[r2SCAN] InGaZnO₄ in the amorphous phase, O atom (bonded to 1 In and 3 Zn; 2.76 Å from the defect) at interstitial H (charge +1; as a hydroxyl; nearest metals Zn at 2.4 Å, Zn at 2.5 Å, Zn at 2.6 Å, In at 2.7 Å and Zn at 2.9 Å) (remark: not checked against measurements; a learned potential made the glass; includes a lasting rearrangement of the glass; without the cell's charged background, about 0.2 eV higher per unit of positive charge; with the core hole its sign may differ): initial-state O 1s core-level shift (CLS) from the mean O binding energy in the defect-free film = -0.07 eV, initial-state chemical shift of the O 1s XPS binding energy from the same atom's defect-free value = -0.09 eV